First-principles data

ScNbPt6 (space group P4/mmm, tetragonal)
functional: r2SCAN meta-GGA
absorption of a small sphere in water (400 to 700 nm): 6.7 μm²/μm³
absorption of a small sphere in water (700 to 1350 nm): 2.3 μm²/μm³

Th3Au4 (space group R-3, rhombohedral)
functional: r2SCAN meta-GGA
absorption of a small sphere in water (400 to 700 nm): 24 μm²/μm³
absorption of a small sphere in water (700 to 1350 nm): 4.4 μm²/μm³

VFeIr2 (space group P4/mmm, tetragonal)
functional: r2SCAN meta-GGA
absorption of a small sphere in water (400 to 700 nm): 7.1 μm²/μm³
absorption of a small sphere in water (700 to 1350 nm): 3.2 μm²/μm³

ScPd5Ag2 (space group I4/mmm)
functional: r2SCAN meta-GGA
absorption of a small sphere in water (400 to 700 nm): 14 μm²/μm³
absorption of a small sphere in water (700 to 1350 nm): 4.7 μm²/μm³